Calculated properties

Within r2SCAN with HSE06 band edges, N on O's site in tetragonal zircon BiVO4 [I41/amd] is found to have a number of unpaired spins in charge state +1 of 2, a number of unpaired spins in charge state 0 of 1 and a number of unpaired spins in charge state -1 of 0.00.
Within r2SCAN+rVV10 with HSE06 band edges, C at the As position in SrCa8As6 [R-3] is found to have a number of unpaired spins in charge state +1 of 2, a number of unpaired spins in charge state 0 of 1 and a number of unpaired spins in charge state -1 of 0.00.
Within r2SCAN with HSE06 band edges, a H monovacancy in Ca(OH)Cl [P63mc] (remark: further charges may be stable) is found to have a number of unpaired spins in charge state 0 of 1 and a number of unpaired spins in charge state -1 of 0.00.
Mg at the Ga position in GaAl3O6 [P-1] was studied in r2SCAN with HSE06 band edges (remark: further charges may be stable), where its number of unpaired spins in charge state 0 equals 1 and its number of unpaired spins in charge state -1 equals 0.00.
Sn vacancy in Cu2ZnSnS4 [Pmn21] was studied in r2SCAN with HSE06 band edges (remark: further charges may be stable), where its number of unpaired spins in charge state +2 equals 0.00, its number of unpaired spins in charge state +1 equals 1, its number of unpaired spins in charge state 0 equals 0.00 and its number of unpaired spins in charge state -2 equals 2.
Mg at the In position in delafossite AgInO2 [R-3m] was studied in r2SCAN with HSE06 band edges, where its number of unpaired spins in charge state 0 equals 1 and its number of unpaired spins in charge state -1 equals 0.00.
Cl at the O position in C14H13N5O5 [P-1] (Wyckoff site 2i, x = 0.38, y = 0.73, z = 0.93) was studied in r2SCAN+rVV10 with HSE06 band edges, where its number of unpaired spins in charge state +1 equals 0.00, its number of unpaired spins in charge state 0 equals 1 and its number of unpaired spins in charge state -1 equals 0.00.
O at the F position in BaGaF5 [P212121] (Wyckoff position 4a (0.02, 0.86, 0.0)) was studied in r2SCAN with HSE06 band edges, where its number of unpaired spins in charge state +3 equals 0.00, its number of unpaired spins in charge state +2 equals 1, its number of unpaired spins in charge state 0 equals 1 and its number of unpaired spins in charge state -1 equals 0.00.